Calculated properties

| compound | symmetry | system | method | remark | result |
|---|---|---|---|---|---|
| Sc₄InN₅ | R3̄m | - | hybrid DFT (HSE06) | - | calculated E_g (direct) 2.586 eV |
| ZrSi₂O₆ | C222 | under uniaxial strain of -1% in the [100] direction | rigid-ion Morse (force field) | - | total energy per atom referenced to zero strain 0.519 meV/atom; σ (uniaxial, tension positive) -0.928 GPa |
| cubic PbZrO3 | Pm-3m | - | DFT (PBEsol) | - | enthalpy of formation -2.52 eV per atom |
| In₈P₅As₃ | Pm | under uniaxial strain of +1.6% in the [100] direction | PET-OMAD-S (machine-learned potential) | - | mean atomic volume 26.6 Å^3/atom |
| Fe₂CuAuSb₂ | P4̄m2 | - | DFT (PBE) | - | magnetization M 0.71 μB per atom |
| Hf₂GeSiO₈ | Cmm2 | [001]–[100] shear strain: +1.8% | DFT (PBE) | - | orientationally averaged effective hole mass (harmonic average) 2.110 mₑ |
| NiClI | R3m | at 1 GPa | DFT (r2SCAN) | - | magnetization M 0.67 μB per atom |
| AgSbNCl | R3m | - | DFT (PBE) | doubtful: it includes the strain energy of another functional's geometry | enthalpy of formation 0.24 eV per atom |
| NbZrN₂ | P6̄m2 | - | DFT (PBE) | - | DOS within ~0.2 eV of E_F 0.393 states/eV per atom; average v_F 4.154 10⁵ m/s |
| PbSi₃C₃Sn | P3m1 | - | r2SCAN+rVV10 | - | DOS within ~0.2 eV of E_F 0.192 states/eV per atom |
| LuYO3 | P3m1 | - | MACE-MPA-0 (machine-learned potential) | - | mean atomic volume 13.3 Å^3/atom |
| cubic BiRb₃ | Fm3̄m | - | HSEsol | - | calculated band gap 0.49 eV |